Computed values

Formula & System & Theory & ¹⁷O HFC principal value Aii (lowest in magnitude) [MHz] & Intermediate-magnitude principal value of the ¹⁷O hyperfine tensor [MHz] & ¹⁷O HFC principal value Aii (greatest in magnitude) [MHz] & A_iso^core(¹⁷O) [MHz] \\
\hline
corundum (aluminium oxide) & nickel-for-aluminum substitution (Ni_{Al}), charge -2, spin 1/2, about C1 symmetry, nucleus: O with 3 Al at 1.77 to 1.87 Å, 2.37 Å from the atom with the most spin & hybrid DFT (HSE06) & 1.01 & 1.19 & -2.75 & 0.45 \\